First-principles data

r²SCAN gives Mg2Ga8Al (P4/mmm) a mean Bader basin volume (Mg) of 6.2 Å³, a mean Bader basin volume (Ga) of 21.8 Å³ and a mean Bader basin volume (Al) of 12.7 Å³.